Computed values

## wurtzite-type AlN with scandium substituted on 8.33% of the cation sites, (0001) layer biaxially strained by +3%, one quasi-random Al44Sc4N48 structure, one polar domain
r²SCAN+rVV10 results
remark: not checked against measurements
C11: 331 GPa
C12: 108 GPa
C13: 113 GPa
C33: 245 GPa
C44: 129 GPa

## iron-doped Hf0.5Zr0.5O2 in the polar Pca2_1 phase, Fe on 12.5% of cation sites with compensating V_O on 3.12% of O sites, stress-free, one Hf14Zr14Fe4O62 SQS, monodomain, 1 = long axis, 3 = polarization direction with fluorite as the nonpolar reference
DFT-HSE06 results
remark: not checked against measurements
C11: 292 GPa
C22: 365 GPa
C33: 364 GPa
C23: 120 GPa
C13: 76 GPa
C12: 112 GPa

## indium-doped HfO2 in the polar Pca2_1 phase, In on 6.25% of cation sites with compensating V_O on 1.56% of O sites, film orientation (001), biaxial strain 0%, alloy model: one Hf30In2O63 SQS, domain state: single, tensor axes: 1 = long axis, 3 = P direction from the fluorite reference
DFT-r2SCAN results
remark: not checked against measurements
C11: 372 GPa
C22: 403 GPa
C33: 406 GPa
C23: 134 GPa
C13: 112 GPa
C12: 146 GPa

## wurtzite-type AlN with iron substituted on 4.17% of the cation sites, single-domain, fully relaxed Al46Fe2N48 supercell, one special quasi-random structure
DFT (LDA) results
remark: not checked against measurements
C11: 388 GPa
C12: 144 GPa
C13: 116 GPa
C33: 364 GPa
C44: 112 GPa

## ZrO2 (polar orthorhombic, Pca2_1) co-doped with Gd on 3.12% and Ga on 3.12% of cation sites, with charge-compensating vacancies on 1.56% of the O sublattice, stress-free, one Zr30GdGaO63 SQS, monodomain, 1 = long axis, 3 = polarization direction with fluorite as the nonpolar reference
DFT-HSE06 results
remark: not checked against measurements
C11: 317 GPa
C22: 395 GPa
C33: 394 GPa
C23: 132 GPa
C13: 97 GPa
C12: 130 GPa

## nickel-doped HfO2 in the polar Pca2_1 phase, Ni on 9.38% of cation sites with compensating V_O on 4.69% of O sites, stress-free, one Hf29Ni3O61 SQS, monodomain, 1 = long axis, 3 = polarization direction with fluorite as the nonpolar reference
r²SCAN+rVV10 results
remark: not checked against measurements
C11: 355 GPa
C22: 368 GPa
C33: 369 GPa
C23: 126 GPa
C13: 116 GPa
C12: 144 GPa

## wurtzite AlN alloyed with Zn and Sn at 4.17% and 4.17% of the cation sites, respectively, single-domain, fully relaxed Al44Zn2Sn2N48 supercell, one special quasi-random structure
DFT (LDA) results
remark: not checked against measurements
C11: 380 GPa
C12: 141 GPa
C13: 111 GPa
C33: 363 GPa
C44: 108 GPa

## wurtzite Al0.75Sc0.25N alloyed with Mg and Zr at 8.33% and 8.33% of the cation sites, respectively, single-domain, fully relaxed Al28Sc12Zr4Mg4N48 supercell, one special quasi-random structure
r²SCAN+rVV10 results
remark: not checked against measurements
C11: 293 GPa
C12: 147 GPa
C13: 133 GPa
C33: 189 GPa
C44: 99 GPa

## wurtzite AlN with Ga on 12.5% of the cation sites and La on 12.5% of the cation sites, stress-free, one quasi-random Al36Ga6La6N48 cell, single domain
DFT (LDA) results
remark: not checked against measurements
C11: 294 GPa
C12: 133 GPa
C13: 111 GPa
C33: 300 GPa
C44: 78 GPa

## polar orthorhombic (Pca21) HfO2 with Y on 3.12% of the cation sites and Nb on 3.12% of the cation sites, stress-free, one quasi-random Hf30YNbO64 cell, single domain, axis 1 the long one and 3 along the polarization as counted from fluorite
r²SCAN+rVV10 results
remark: not checked against measurements
C11: 399 GPa
C22: 412 GPa
C33: 399 GPa
C23: 133 GPa
C13: 116 GPa
C12: 154 GPa

## polar orthorhombic (Pca21) ZrO2 with Ge on 6.25% of the cation sites, (001) film at -3% biaxial strain, one quasi-random Zr30Ge2O64 cell, single domain, axis 1 the long one and 3 along the polarization as counted from fluorite
r²SCAN+rVV10 results
remark: not checked against measurements
C11: 435 GPa
C22: 380 GPa
C33: 421 GPa
C23: 156 GPa
C13: 135 GPa
C12: 199 GPa

## wurtzite GaN with Mg on 16.7% of the cation sites and Si on 16.7% of the cation sites, (0001) film at -2% biaxial strain, one quasi-random Ga32Mg8Si8N48 cell, single domain
DFT-r2SCAN results
remark: not checked against measurements
C11: 376 GPa
C12: 156 GPa
C13: 102 GPa
C33: 398 GPa
C44: 90 GPa